DFT results

We ran r2SCAN on Ag2Cu2TiS4 (space group I-42m) and found that its phonon contribution to the Helmholtz free energy (T = 50 K) is 35 meV atom⁻¹, its phonon contribution to the Helmholtz free energy (T = 100 K) is 30 meV atom⁻¹, its phonon contribution to the Helmholtz free energy (T = 200 K) is 9 meV atom⁻¹, its phonon contribution to the Helmholtz free energy (T = 298 K) is -21 meV atom⁻¹, its phonon contribution to the Helmholtz free energy (T = 600 K) is -157 meV atom⁻¹ and its phonon contribution to the Helmholtz free energy (T = 1000 K) is -396 meV atom⁻¹.
We ran r2SCAN on CaGa2P2 (space group P63/mmc) and found that its phonon contribution to the Helmholtz free energy (T = 50 K) is 39 meV atom⁻¹, its phonon contribution to the Helmholtz free energy (T = 100 K) is 36 meV atom⁻¹, its phonon contribution to the Helmholtz free energy (T = 200 K) is 22 meV atom⁻¹, its phonon contribution to the Helmholtz free energy (T = 298 K) is -3 meV atom⁻¹, its phonon contribution to the Helmholtz free energy (T = 600 K) is -120 meV atom⁻¹ and its phonon contribution to the Helmholtz free energy (T = 1000 K) is -335 meV atom⁻¹.
When rhombohedral Al1 Cd1 Sb1 Te1 (space group R3m, #160) is calculated with r²SCAN+rVV10, the phonon contribution to the Helmholtz free energy (T = 50 K) is 26 meV atom⁻¹, the phonon contribution to the Helmholtz free energy (T = 100 K) is 20 meV atom⁻¹, the phonon contribution to the Helmholtz free energy (T = 200 K) is -5 meV atom⁻¹, the phonon contribution to the Helmholtz free energy (T = 298 K) is -41 meV atom⁻¹, the phonon contribution to the Helmholtz free energy (T = 600 K) is -195 meV atom⁻¹ and the phonon contribution to the Helmholtz free energy (T = 1000 K) is -459 meV atom⁻¹.
We ran r2SCAN on monoclinic Al3 Mn4 (space group C2/m, #12) and found that its phonon contribution to the Helmholtz free energy (T = 50 K) is 39 meV atom⁻¹, its phonon contribution to the Helmholtz free energy (T = 100 K) is 37 meV atom⁻¹, its phonon contribution to the Helmholtz free energy (T = 200 K) is 24 meV atom⁻¹, its phonon contribution to the Helmholtz free energy (T = 298 K) is 0.0 meV atom⁻¹, its phonon contribution to the Helmholtz free energy (T = 600 K) is -113 meV atom⁻¹ and its phonon contribution to the Helmholtz free energy (T = 1000 K) is -323 meV atom⁻¹.
We ran r²SCAN+rVV10 on SrS3 (space group Aea2) and found that its phonon contribution to the Helmholtz free energy (T = 50 K) is 35 meV atom⁻¹, its phonon contribution to the Helmholtz free energy (T = 100 K) is 30 meV atom⁻¹, its phonon contribution to the Helmholtz free energy (T = 200 K) is 10 meV atom⁻¹, its phonon contribution to the Helmholtz free energy (T = 298 K) is -21 meV atom⁻¹, its phonon contribution to the Helmholtz free energy (T = 600 K) is -157 meV atom⁻¹ and its phonon contribution to the Helmholtz free energy (T = 1000 K) is -396 meV atom⁻¹.
We ran r2SCAN on ZnInON (space group Pca21) and found that its phonon contribution to the Helmholtz free energy (T = 50 K) is 59 meV atom⁻¹, its phonon contribution to the Helmholtz free energy (T = 100 K) is 57 meV atom⁻¹, its phonon contribution to the Helmholtz free energy (T = 200 K) is 46 meV atom⁻¹, its phonon contribution to the Helmholtz free energy (T = 298 K) is 26 meV atom⁻¹, its phonon contribution to the Helmholtz free energy (T = 600 K) is -71 meV atom⁻¹ and its phonon contribution to the Helmholtz free energy (T = 1000 K) is -255 meV atom⁻¹.
We ran r2SCAN on trigonal La1 O6 Sb1 Zr1 (space group P312, #149) and found that its phonon contribution to the Helmholtz free energy (T = 50 K) is 64 meV atom⁻¹, its phonon contribution to the Helmholtz free energy (T = 100 K) is 62 meV atom⁻¹, its phonon contribution to the Helmholtz free energy (T = 200 K) is 52 meV atom⁻¹, its phonon contribution to the Helmholtz free energy (T = 298 K) is 35 meV atom⁻¹, its phonon contribution to the Helmholtz free energy (T = 600 K) is -55 meV atom⁻¹ and its phonon contribution to the Helmholtz free energy (T = 1000 K) is -229 meV atom⁻¹.
When monoclinic Ca2 F8 Si1 (space group C2/m, #12) is calculated with r2SCAN, the phonon contribution to the Helmholtz free energy (T = 50 K) is 62 meV atom⁻¹, the phonon contribution to the Helmholtz free energy (T = 100 K) is 61 meV atom⁻¹, the phonon contribution to the Helmholtz free energy (T = 200 K) is 51 meV atom⁻¹, the phonon contribution to the Helmholtz free energy (T = 298 K) is 34 meV atom⁻¹, the phonon contribution to the Helmholtz free energy (T = 600 K) is -56 meV atom⁻¹ and the phonon contribution to the Helmholtz free energy (T = 1000 K) is -231 meV atom⁻¹.
When trigonal As4 Cu2 Mg2 Sr3 (space group P-3m1, #164) is calculated with r2SCAN, the phonon contribution to the Helmholtz free energy (T = 50 K) is 28 meV atom⁻¹, the phonon contribution to the Helmholtz free energy (T = 100 K) is 24 meV atom⁻¹, the phonon contribution to the Helmholtz free energy (T = 200 K) is 3 meV atom⁻¹, the phonon contribution to the Helmholtz free energy (T = 298 K) is -29 meV atom⁻¹, the phonon contribution to the Helmholtz free energy (T = 600 K) is -169 meV atom⁻¹ and the phonon contribution to the Helmholtz free energy (T = 1000 K) is -415 meV atom⁻¹.
We ran r2SCAN on monoclinic Ag1 O1 (space group P21/c, #14) and found that its phonon contribution to the Helmholtz free energy (T = 50 K) is 50 meV atom⁻¹, its phonon contribution to the Helmholtz free energy (T = 100 K) is 46 meV atom⁻¹, its phonon contribution to the Helmholtz free energy (T = 200 K) is 30 meV atom⁻¹, its phonon contribution to the Helmholtz free energy (T = 298 K) is 5 meV atom⁻¹, its phonon contribution to the Helmholtz free energy (T = 600 K) is -109 meV atom⁻¹ and its phonon contribution to the Helmholtz free energy (T = 1000 K) is -318 meV atom⁻¹.
We ran r2SCAN on Zr2Zn (space group I4/mmm) and found that its phonon contribution to the Helmholtz free energy (T = 50 K) is 25 meV atom⁻¹, its phonon contribution to the Helmholtz free energy (T = 100 K) is 20 meV atom⁻¹, its phonon contribution to the Helmholtz free energy (T = 200 K) is -3 meV atom⁻¹, its phonon contribution to the Helmholtz free energy (T = 298 K) is -37 meV atom⁻¹, its phonon contribution to the Helmholtz free energy (T = 600 K) is -185 meV atom⁻¹ and its phonon contribution to the Helmholtz free energy (T = 1000 K) is -441 meV atom⁻¹.
We ran r2SCAN on NZP-type RbHf2(PO4)3 and found that its phonon contribution to the Helmholtz free energy (T = 50 K) is 87 meV atom⁻¹, its phonon contribution to the Helmholtz free energy (T = 100 K) is 85 meV atom⁻¹, its phonon contribution to the Helmholtz free energy (T = 200 K) is 75 meV atom⁻¹, its phonon contribution to the Helmholtz free energy (T = 298 K) is 58 meV atom⁻¹, its phonon contribution to the Helmholtz free energy (T = 600 K) is -26 meV atom⁻¹ and its phonon contribution to the Helmholtz free energy (T = 1000 K) is -188 meV atom⁻¹.
We ran r2SCAN on triclinic Bi4 O11 Ru2 (space group P-1, #2) and found that its phonon contribution to the Helmholtz free energy (T = 50 K) is 55 meV atom⁻¹, its phonon contribution to the Helmholtz free energy (T = 100 K) is 53 meV atom⁻¹, its phonon contribution to the Helmholtz free energy (T = 200 K) is 40 meV atom⁻¹, its phonon contribution to the Helmholtz free energy (T = 298 K) is 19 meV atom⁻¹, its phonon contribution to the Helmholtz free energy (T = 600 K) is -84 meV atom⁻¹ and its phonon contribution to the Helmholtz free energy (T = 1000 K) is -276 meV atom⁻¹.
When Cs2NaCoF6 (space group C2/m) is calculated with r²SCAN+U, the phonon contribution to the Helmholtz free energy (T = 50 K) is 38 meV atom⁻¹, the phonon contribution to the Helmholtz free energy (T = 100 K) is 34 meV atom⁻¹, the phonon contribution to the Helmholtz free energy (T = 200 K) is 16 meV atom⁻¹, the phonon contribution to the Helmholtz free energy (T = 298 K) is -12 meV atom⁻¹, the phonon contribution to the Helmholtz free energy (T = 600 K) is -139 meV atom⁻¹ and the phonon contribution to the Helmholtz free energy (T = 1000 K) is -367 meV atom⁻¹.
When triclinic Bi2 Mg1 O6 Ti1 (space group P1, #1) is calculated with r2SCAN, the phonon contribution to the Helmholtz free energy (T = 50 K) is 61 meV atom⁻¹, the phonon contribution to the Helmholtz free energy (T = 100 K) is 58 meV atom⁻¹, the phonon contribution to the Helmholtz free energy (T = 200 K) is 46 meV atom⁻¹, the phonon contribution to the Helmholtz free energy (T = 298 K) is 26 meV atom⁻¹, the phonon contribution to the Helmholtz free energy (T = 600 K) is -72 meV atom⁻¹ and the phonon contribution to the Helmholtz free energy (T = 1000 K) is -257 meV atom⁻¹.
When trigonal O6 Sb1 Ti1 Y1 (space group P-31c, #163) is calculated with r2SCAN, the phonon contribution to the Helmholtz free energy (T = 50 K) is 70 meV atom⁻¹, the phonon contribution to the Helmholtz free energy (T = 100 K) is 69 meV atom⁻¹, the phonon contribution to the Helmholtz free energy (T = 200 K) is 61 meV atom⁻¹, the phonon contribution to the Helmholtz free energy (T = 298 K) is 46 meV atom⁻¹, the phonon contribution to the Helmholtz free energy (T = 600 K) is -34 meV atom⁻¹ and the phonon contribution to the Helmholtz free energy (T = 1000 K) is -196 meV atom⁻¹.
We ran r2SCAN on orthorhombic B2 Mg1 O7 U1 (space group Pbcm, #57) and found that its phonon contribution to the Helmholtz free energy (T = 50 K) is 95 meV atom⁻¹, its phonon contribution to the Helmholtz free energy (T = 100 K) is 94 meV atom⁻¹, its phonon contribution to the Helmholtz free energy (T = 200 K) is 85 meV atom⁻¹, its phonon contribution to the Helmholtz free energy (T = 298 K) is 71 meV atom⁻¹, its phonon contribution to the Helmholtz free energy (T = 600 K) is -5 meV atom⁻¹ and its phonon contribution to the Helmholtz free energy (T = 1000 K) is -156 meV atom⁻¹.
When orthorhombic Au1 Bi1 O3 (space group Pnma, #62) is calculated with r²SCAN+rVV10, the phonon contribution to the Helmholtz free energy (T = 50 K) is 56 meV atom⁻¹, the phonon contribution to the Helmholtz free energy (T = 100 K) is 53 meV atom⁻¹, the phonon contribution to the Helmholtz free energy (T = 200 K) is 39 meV atom⁻¹, the phonon contribution to the Helmholtz free energy (T = 298 K) is 17 meV atom⁻¹, the phonon contribution to the Helmholtz free energy (T = 600 K) is -88 meV atom⁻¹ and the phonon contribution to the Helmholtz free energy (T = 1000 K) is -284 meV atom⁻¹.
We ran r²SCAN+rVV10 on tetragonal ordered Mg0.25Hg0.5Cd0.25Te (space group I-42m, #121) and found that its phonon contribution to the Helmholtz free energy (T = 50 K) is 17 meV atom⁻¹, its phonon contribution to the Helmholtz free energy (T = 100 K) is 8 meV atom⁻¹, its phonon contribution to the Helmholtz free energy (T = 200 K) is -26 meV atom⁻¹, its phonon contribution to the Helmholtz free energy (T = 298 K) is -70 meV atom⁻¹, its phonon contribution to the Helmholtz free energy (T = 600 K) is -252 meV atom⁻¹ and its phonon contribution to the Helmholtz free energy (T = 1000 K) is -553 meV atom⁻¹.
We ran r2SCAN on trigonal Co2 Mn1 (space group P-3m1, #164) and found that its phonon contribution to the Helmholtz free energy (T = 50 K) is 39 meV atom⁻¹, its phonon contribution to the Helmholtz free energy (T = 100 K) is 38 meV atom⁻¹, its phonon contribution to the Helmholtz free energy (T = 200 K) is 25 meV atom⁻¹, its phonon contribution to the Helmholtz free energy (T = 298 K) is 2 meV atom⁻¹, its phonon contribution to the Helmholtz free energy (T = 600 K) is -110 meV atom⁻¹ and its phonon contribution to the Helmholtz free energy (T = 1000 K) is -317 meV atom⁻¹.
We ran r2SCAN on BaNdInO4 (space group P21/c) and found that its phonon contribution to the Helmholtz free energy (T = 50 K) is 48 meV atom⁻¹, its phonon contribution to the Helmholtz free energy (T = 100 K) is 45 meV atom⁻¹, its phonon contribution to the Helmholtz free energy (T = 200 K) is 31 meV atom⁻¹, its phonon contribution to the Helmholtz free energy (T = 298 K) is 8 meV atom⁻¹, its phonon contribution to the Helmholtz free energy (T = 600 K) is -103 meV atom⁻¹ and its phonon contribution to the Helmholtz free energy (T = 1000 K) is -308 meV atom⁻¹.
When rhombohedral B6 Ni12 Sr1 (space group R-3m, #166) is calculated with r2SCAN, the phonon contribution to the Helmholtz free energy (T = 50 K) is 56 meV atom⁻¹, the phonon contribution to the Helmholtz free energy (T = 100 K) is 55 meV atom⁻¹, the phonon contribution to the Helmholtz free energy (T = 200 K) is 45 meV atom⁻¹, the phonon contribution to the Helmholtz free energy (T = 298 K) is 27 meV atom⁻¹, the phonon contribution to the Helmholtz free energy (T = 600 K) is -67 meV atom⁻¹ and the phonon contribution to the Helmholtz free energy (T = 1000 K) is -248 meV atom⁻¹.
When monoclinic Bi1 Ca2 Ga1 O6 (space group P21/c, #14) is calculated with r2SCAN, the phonon contribution to the Helmholtz free energy (T = 50 K) is 59 meV atom⁻¹, the phonon contribution to the Helmholtz free energy (T = 100 K) is 58 meV atom⁻¹, the phonon contribution to the Helmholtz free energy (T = 200 K) is 48 meV atom⁻¹, the phonon contribution to the Helmholtz free energy (T = 298 K) is 31 meV atom⁻¹, the phonon contribution to the Helmholtz free energy (T = 600 K) is -61 meV atom⁻¹ and the phonon contribution to the Helmholtz free energy (T = 1000 K) is -238 meV atom⁻¹.
We ran r2SCAN on orthorhombic Al4 O7 Sn1 (space group Pmn21, #31) and found that its phonon contribution to the Helmholtz free energy (T = 50 K) is 84 meV atom⁻¹, its phonon contribution to the Helmholtz free energy (T = 100 K) is 83 meV atom⁻¹, its phonon contribution to the Helmholtz free energy (T = 200 K) is 75 meV atom⁻¹, its phonon contribution to the Helmholtz free energy (T = 298 K) is 61 meV atom⁻¹, its phonon contribution to the Helmholtz free energy (T = 600 K) is -13 meV atom⁻¹ and its phonon contribution to the Helmholtz free energy (T = 1000 K) is -164 meV atom⁻¹.